Computed values

formula; symmetry; case; theory; remark; result
Sc2In3AlN6; Fmmm; +2.25% shear strain between [010] and [001]; DFT-PBE; doubtful: the k-points may have missed a band edge, or a crossing of bands; hole mass (harmonic mean over directions) 0.604 m_e
orthorhombic barium strontium hafnium oxide (BaSrHf₂O₆); Imm2; -; DFT-r2SCAN; doubtful; hole mass (harmonic mean over directions) 2.158 m_e
Ge3Si3N8; R-3m; +1.5% biaxial strain in the (0001) plane, other dimensions held; PBE+D3(BJ); -; "hole mass (harmonic mean over directions) 0.861 m_e; energy relative to the unstrained cell 8.485 meV/atom; mean in-plane stress, positive in tension 9.758 GPa"
monoclinic Pb₄S₂SeTe; Pm; +2.25% biaxial strain parallel to (100); DFT-PBE; doubtful: the gap is so narrow that the bands may be inverted; hole mass (harmonic mean over directions) 0.388 m_e